| compound | space group | functional | remark | net magnetic moment μ [μB/atom] |
|---|---|---|---|---|
| PdTe₂ (palladium ditelluride) | #166 | optB86b-vdW | - | 0.0 |
| Bi₆O₁₂W | #148 | r2SCAN | - | 0.0 |
| double perovskite Ba₂O₆SbY | - | r2SCAN | - | 0.0 |
| PtSe₆V₂ | #12 | r2SCAN+rVV10 | - | 0.0 |
| La₂N₃Ru | #71 | r2SCAN+rVV10 | - | 0.0 |
| SmMoO3 | Cmcm | r2SCAN+U | 4f moments left out | 0.0 |
| MgSeO₃ (magnesium selenite) | #62 | r2SCAN+rVV10 | - | 0.0 |
| Ge₂N₄Nb | #194 | r2SCAN | the magnetic order is undecided | 0.1 |
| NiRe₃ | #221 | r2SCAN | - | 0.0 |
| GaO₃Sc | #161 | r2SCAN | - | 0.0 |
| rutile hafnium dioxide | #136 | r2SCAN0 | - | 0.0 |
| MgH2 | Cmce | HSE06+D3 | - | 0.0 |